DFT results

According to DFT (r2SCAN), an O vacancy with added H near the interface of amorphous Al2O3 on amorphous SiO2 (2.6 Å into the amorphous Al2O3 from interface 1) (remark: one site in one model; includes a wider rearrangement of the stack; a lower structure may be missing; not checked against measurements) has a binding energy of H relative to interstitial H at 2.1 Å into the amorphous Al₂O₃, positive for bound, EF at the a-Al₂O₃ midgap of 0.97 eV.